First-principles data

Rb4Zr3Te16 in C2/c by r2SCAN+rVV10 -> distance to the next valence band 0.00 eV
La8As3Se4S in R-3m by r2SCAN+rVV10 -> plasma frequency 3.85 eV, rms Fermi velocity 6.13 ×10⁵ m/s, resistivity times mean free path 21.2 ×10⁻¹⁶ Ω m², lowest plasma frequency 3.60 eV, highest plasma frequency 3.97 eV, resistivity times mean free path along best axis 20.2 ×10⁻¹⁶ Ω m²
AuCuSe$_4$Tl$_2$ in I$\bar{4}$, No. 82 by r2SCAN+rVV10 -> interband ε2 (3 eV) 4.5, interband ε2 (5 eV) 6.7
AgAs$_2$In$_3$Te$_2$ in P$\bar{4}$m2, No. 115 by r2SCAN+rVV10 -> field gradient Vzz (Ag) -3.48 ×10²¹ V/m², field gradient's asymmetry (Ag) 0.00, field gradient Vzz (As) -1.51 ×10²¹ V/m², field gradient's asymmetry (As) 0.82, quadrupole coupling size (As) 11.3 MHz, highest NQR line (As) 6.27 MHz
Ga$_3$PPt$_4$Sr$_2$ in P$\bar{4}$m2, No. 115 by r²SCAN -> electrons per atom (filled shells, Pt 5d) 9.1, band centre from the Fermi level (filled shells, Pt 5d) -3.67 eV, electrons per atom (filled shells, Ga 4s) 1.4, band centre from the Fermi level (filled shells, Ga 4s) -6.83 eV, electrons per atom (filled shells, Ga 4p) 2.3, band centre from the Fermi level (filled shells, Ga 4p) -3.45 eV
AgLaZn$_2$ in Fm$\bar{3}$m, No. 225 by r²SCAN -> formation energy -0.3 eV/atom
K$_2$P$_3$ in Fddd, No. 70 by r2SCAN+rVV10 -> bulk over shear modulus 1.89, longitudinal sound speed 4.20 km/s, transverse sound speed 2.34 km/s, mean sound speed 2.60 km/s, Debye temperature 255 K, minimum lattice thermal conductivity 0.53 W/(m K)
C$_3$Mn$_4$Sc$_2$Si$_3$ in C2/c, No. 15 by r²SCAN -> states at the Fermi level per eV per atom of its element (Sc 3d) 0.35, states at the Fermi level per eV per atom of its element (Mn 3d) 0.49, states at the Fermi level per eV per atom of its element (Si 3p) 0.11, states at the Fermi level per eV per atom of its element (C 2p) 0.12
Na2MgSiO4 in Pc by r²SCAN -> bulk modulus 80 GPa
Ba$_2$O$_6$RhSc in Fm$\bar{3}$m, No. 225 by r²SCAN -> Curie temperature 259 K, mean field temperature 336 K, Curie Weiss temperature 336 K, magnon bandwidth 126 meV
Y2Co(SO4)2(TeO3)2 in P-1 by r2SCAN+U -> formation energy -2.1 eV/atom
K$_6$OTe$_2$ in P$\bar{3}$m1, No. 164 by r2SCAN+rVV10 -> mean Bader charge (K) 0.76 e, mean Bader charge (O) -1.51 e, mean Bader charge (Te) -1.52 e
AmKPo$_2$ in R$\bar{3}$m, No. 166 by r2SCAN+rVV10 -> volume 39 Å³/atom
AlAu$_4$Mg$_2$Y in R$\bar{3}$m, No. 166 by r²SCAN -> states at Fermi level with spin-orbit coupling 0.34 per eV per atom
Bi$_2$In in I4/mmm, No. 139 by r2SCAN+rVV10 -> plasma frequency 6.83 eV, rms Fermi velocity 11.4 ×10⁵ m/s, resistivity times mean free path 12.5 ×10⁻¹⁶ Ω m², lowest plasma frequency 3.76 eV, highest plasma frequency 7.93 eV, resistivity times mean free path along best axis 9.42 ×10⁻¹⁶ Ω m²
NaMnICl2 in P21/m by r2SCAN+U+rVV10 shifted to the HSE06 gap -> refractive index at long wavelengths 1.72, electronic permittivity 2.96, refractive index at 589 nm 1.76, birefringence at long wavelengths 0.071, birefringence at 589 nm 0.083, Abbe number 28
AuP$_4$Sn$_5$ in I4/mmm, No. 139 by r²SCAN -> volume 22 Å³/atom
Sr2AgAu2 in P4/mbm by r²SCAN (remark: elastically unstable) -> density 8.28 g/cm³
ScHf2Zr in Imm2 by r²SCAN -> elastic constant (C44) 54.6 GPa, elastic constant (C55) 57.1 GPa, elastic constant (C66) 53.2 GPa
SbSc$_4$Se$_2$Te in P2/m, No. 10 by r²SCAN -> theoretical band gap 0.0 eV
RhRuZr$_2$ in P4/mmm, No. 123 by r²SCAN -> elastic constant (C11) 266 GPa, elastic constant (C12) 132 GPa, elastic constant (C13) 154 GPa, elastic constant (C33) 238 GPa, elastic constant (C44) 54.3 GPa, elastic constant (C66) 53.5 GPa
Cl$_6$InLi$_2$Na in R3, No. 146 by r2SCAN shifted to the HSE06 gap -> onset of direct absorption at 1 per μm 5.15 eV, theoretical onset above band gap 0.04 eV, onset of direct absorption at 10 per μm 5.43 eV, direct absorption at 589 nm 0.00 per μm, efficiency of an ideal solar cell 0.5 μm thick by direct absorption 0.0 %
Ce2AcNpO8 in Pmmm by r²SCAN -> mean electron effective mass 7.00 m_e
As$_4$GaSr$_4$ in P4$_2$/nmc, No. 137 by r2SCAN+rVV10 -> nearest neighbours (Ga–As) 2.49 Å, nearest neighbours (Sr–Ga) 3.11 Å
Al$_2$BaCa$_2$Ga$_2$ in R$\bar{3}$m, No. 166 by r²SCAN -> electrons per atom (filled shells, Ba 5p) 6.0, band centre from the Fermi level (filled shells, Ba 5p) -13.98 eV, electrons per atom (filled shells, Ga 4s) 1.2, band centre from the Fermi level (filled shells, Ga 4s) -6.80 eV, electrons per atom (filled shells, Ga 4p) 3.0, band centre from the Fermi level (filled shells, Ga 4p) -2.30 eV
Na$_4$S$_8$ScTb$_3$ in R$\bar{3}$m, No. 166 by r²SCAN -> volume 22 Å³/atom
La$_6$Sb$_2$SnTe$_3$ in C2/m, No. 12 by r2SCAN+rVV10 -> states at Fermi level with spin-orbit coupling 0.38 per eV per atom
NiPt$_2$ in P$\bar{3}$m1, No. 164 by r²SCAN -> states at the Fermi level per eV per atom of its element (Ni 3d) 0.27, states at the Fermi level per eV per atom of its element (Pt 5d) 0.49
AsF$_6$I$_2$ in C2/m, No. 12 by r2SCAN+rVV10 -> electrons per atom (filled shells, As 4s) 0.6, band centre from the valence band top (filled shells, As 4s) -10.84 eV, electrons per atom (filled shells, As 4p) 0.9, band centre from the valence band top (filled shells, As 4p) -7.10 eV, electrons per atom (filled shells, I 5p) 4.4, band centre from the valence band top (filled shells, I 5p) -2.50 eV
ordered YTe$_{0.8}$Se$_{0.2}$ in I4/mmm, No. 139 by r2SCAN+rVV10 -> shear modulus 29.0 GPa, Young's modulus 76.0 GPa, Poisson ratio 0.31, density 6.14 g/cm³, hydrostatic bulk modulus 65.4 GPa, universal anisotropy index 2.1
La$_2$S$_2$Te in P$\bar{3}$m1, No. 164 by r2SCAN+rVV10 -> band centre from the valence band top (filled shells, Te 5p) -1.32 eV, electrons per atom (filled shells, S 3p) 4.7, band centre from the valence band top (filled shells, S 3p) -2.11 eV
Cl$_2$F$_5$K$_3$Mn$_2$ in I4/mmm, No. 139 by r2SCAN+U shifted to the HSE06 gap -> onset of direct absorption at 1 per μm 6.33 eV, theoretical onset above band gap 0.89 eV, onset of direct absorption at 10 per μm 7.38 eV, direct absorption at 589 nm 0.00 per μm, efficiency of an ideal solar cell 0.5 μm thick by direct absorption 0.0 %